Computed values

crystal, space group, system, method, result
VIrCoAl, F-43m, "(110) surface, 4.2 Å film", DFT-PBEsol, workfunction 4.8 eV
MoPt4, #139, -, revTPSS, electronic density of states near the Fermi level (within about 0.4 eV) 1.024 states/eV per atom
RbH4VO2F4, #15, "neutral Va_F center (site 2 of 2), 24-atom host supercell", DFT-r2SCAN, net spin magnetic moment per cell 5 μ_B; highest spin moment of any atom 2.200 μ_B
Co2Ge, -, "(100) slab, t ≈ 7 Å, outermost Co atoms replaced with Ir", DFT-HSE06, total magnetic moment per atom 0.9 Bohr magnetons per atom
Pb2CdSnTe4, #99, "P_Te center (next to 1 Cd, 1 Pb and 4 Sn), 1 out of 16", DFT (LDA), electronic density of states near the Fermi level (within about 0.4 eV) 0.284 states/eV per atom
LiAg3Ru2O6 (010) surface, #12, thickness t = 4.4 Å, HSE12, highest spin moment of any atom 0.442 μ_B
FePt2Ni2 (11-20) surface, #160, thickness t = 9.3 Å, r2SCAN+rVV10, electronic density of states near the Fermi level (within about 0.2 eV) 0.784 states/eV per atom; spin polarization near the Fermi level -47.25 %; highest spin moment of any atom 3.296 μ_B
Y2Pd6B, R-3m, "(0001) surface, 18.5 Å film", optB88-vdW, workfunction 4.1 eV